Simulation summary

Formula	Symmetry	Theory	Volume [Å³ per atom]
LaRhCuGa2	P4/nmm	DFT (r2SCAN)	18.7